Calculated properties

PBE0-D3(BJ) run on gaseous Zr(OMe)3(SH) finished: coordination bond length Zr-O, central atom to ligand = 1.910 Å, coordination bond length Zr-S, central atom to ligand = 2.494 Å, IAO partial charge of the central Zr atom = 1.50 e, atoms-in-molecules (AIM) charge of the central Zr atom = 2.54 e
r2SCAN run on dysprosium oxide in Ia-3, B incorporated on the Dy sublattice, 8a site, CN = 6 (O), d_avg = 2.28 Å (remark: this charge state isn't settled) finished: d_min(B–O), q = 0 = 1.40 Å, magnitude of the B displacement from its lattice site for defect charge 0 = 1.21 Å, d_min(B–O), q = -1 = 1.38 Å, magnitude of the B displacement from its lattice site for defect charge -1 = 1.23 Å
PBE0-D3(BJ)/SMD//B3LYP-D4 run on aqueous reaction Si(OH)3-NHSi(OH)3 + F⁻ (Si–N cleavage, SiN_x cluster model), with 3 extra explicit water molecules and 1 M etchant, via an associative route (remark: this method missed its lab check; ωB97M-V's Si-N barriers are far below those from measured etch rates) finished: ΔG‡(25 °C, largest rise from reactants or any earlier minimum) = 45.3 kJ mol⁻¹, log10 k (Eyring, per bond, k in s⁻¹, 25 °C, 1 M etchant) = 4.9
rev-vdW-DF2 run on Co/Si-terminated CoSi(100) with one Si atom 0.6 Å below the surface replaced by S, sulfur relaxes away from the ideal site finished: vertical offset of S above the highest atoms of the clean substrate = 0.66 Å, off-center displacement of S = 1.44 Å, minimum S–Si interatomic distance = 2.27 Å, minimum S–Co interatomic distance = 2.31 Å, Bader charge of the sulfur atom = -0.78 e, greatest distance moved by a host atom = 0.15 Å
HSE06+D3(BJ)//r2SCAN+rVV10 run on 4-atom tungsten cluster on an unsupported MoS2 monolayer with one out of 16 upper-layer S atoms missing, minimum-energy configuration found, non-reacted with the surface (remark: the same calculation in r2SCAN+rVV10 missed its lab check; rests on an intact structure that is metastable against reacting with the surface) finished: mean adsorption energy per atom relative to free atoms (positive = exothermic) = 5.40 eV
RPBE//rev-vdW-DF2 run on HCOO* on F-precovered Ir(111), 13.6 F nm⁻², periodic surface cell of 1.03 square nanometres (remark: the same calculation in rev-vdW-DF2 missed its lab check on clean surfaces) finished: formation energy w.r.t. H2O(g) + CH4(g) + H2(g) = 1.84 eV, adsorption energy relative to that on the clean surface (positive = destabilized) = -0.19 eV
PBEsol run on BaAuSn3 in I4mm, r2SCAN structure finished: ⟨vF⟩ = 9.45 ×10⁵ m/s
r2SCAN run on 3C polytype of SiC (F-43m) with bismuth substituting for 6.25% of the silicon at a dopant density of 3.0×10²¹ cm⁻³, periodically repeated neutral dopants, lattice constants fixed at the undoped r2SCAN values, no SOC (remark: the same calculation in HSE06 missed its lab check) finished: rigid-band electron optical effective mass of the undoped host at equal carrier density = 0.413 m0, unscreened free-carrier plasma energy from rigid filling of the undoped host's conduction bands to the same electron concentration = 3.18 eV
harmonic transition-state theory on r2SCAN+rVV10//rev-vdW-DF2 run on elementary step RuCl4* + * → RuCl3* + Cl* on RuAl(100) with Al termination (remark: the same calculation in rev-vdW-DF2 missed its lab check on barriers; a bond is so stretched that an adsorbate may be little more than its pieces; may be bound too weakly, as this method favours another spin) finished: lg(k_rev/s⁻¹) at 300 °C, site-normalised, unit coverages = 6.8
RPBE run on Ti substituting for Si at the metastable form of the coincidence interface of C54 TiSi2(001) with N-terminated wurtzite AlN(000-1), one antisite atom per 0.79 nm², matched at 4:9 surface cells, rotated by 0.1°, AlN strained by 2.5% and 1.9%, with a the shortest axis and c the longest (remark: not checked against measurements; an idealized interface, with no sites tried inside the AlN; the clean interface may be only metastable) finished: segregation energy at the most stable site, relative to a substitutional site in bulk TiSi2 (negative = favorable segregation) = -1.72 eV
r2SCAN with a full core hole run on amorphous In-Ga-Zn oxide (In:Ga:Zn = 5:1:3), O atom (neighbours Zn at 1.94 Å (which has 4 O), In at 2.19 Å (6 O), In at 2.22 Å (6 O), In at 2.22 Å (6 O)), defect-free, quenched sample 3, 1 eV broadening, energy scale calibrated to ZnO's measured peak (remark: not checked against measurements; a learned potential made the glass) finished: cross section at the 1st of 2 maxima in the O K-edge NEXAFS spectrum = 0.79 Mb, X-ray absorption cross-section σ at the 2nd of 2 O K-edge peaks = 0.89 Mb
dielectric-dependent range-separated hybrid r2SCAN run on substitutional defect Mn_Hf in an unsupported 1T-HfSe2 sheet one monolayer thick (remark: such values missed their lab check) finished: (1-/0) charge transition level above the VBM = 0.87 eV, (1-/0) charge transition level below the CBM = 1.18 eV, position of the 0/-1 defect transition level relative to E_vac = -5.62 eV, (2-/1-) charge transition level above the VBM = 1.42 eV, (2-/1-) charge transition level below the CBM = 0.64 eV, position of the -1/-2 defect transition level relative to E_vac = -5.08 eV
ωB97X-D3(BJ) run on the product complex of the gas-phase reaction HfCp2Cl2 + HOSiH2OSiH2OH → Hf(OSiH2OSiH2OH)CpCl2 + CpH, singlet; second reactant: a molecular model of a pair of neighbouring silanols; surface modeled: silica finished: length of the Hf–C bond that is cleaved in the reaction = 3.39 Å, bond order (Mayer) of the Hf–C bond broken on going from reactants to products = 0.17, length of the H–O bond that is cleaved in the reaction = 2.64 Å, bond order (Mayer) of the H–O bond broken on going from reactants to products = 0.00, d(Hf–O) for the bond formed by the reaction = 1.98 Å, Hf–O Mayer BO (bond made in the reaction) = 0.93
PW6B95-D3(BJ)//ωB97X-D3(BJ) run on exit-channel complex of the gas-phase Ga(C2H5)3 + AlH3 → GaH(C2H5)2 + AlH2(C2H5) ligand exchange, total electron spin 0 (remark: not checked against measurements) finished: enthalpy minus the summed enthalpies of the isolated reactants, all at 298 K = -140.2 kJ mol⁻¹
ωB97M-V//ωB97X-D3(BJ) run on gaseous OsBr⁺, cation of: osmium monobromide finished: 2S+1 (ground state) = 5
RPBE + transition-state theory with a kT/h prefactor run on SiO2 on Si(110), Si dangling bond (backed by three Si, a centre of the Pb family) near the interface, 0.9 Å into the Si from interface 1, total charge 0, reaction: Si• + H2O → Si-OH + H (remark: one path at one site in one model; the bonds that change differ from those named; the released atom ends up bonded, not free; not checked against measurements) finished: log10 k_−1 (k_−1 in s⁻¹, reverse step, ZPE-corrected) at 125 °C = 3.1, log10 k_−1 (k_−1 in s⁻¹, reverse step, ZPE-corrected) at 400 °C = 7.4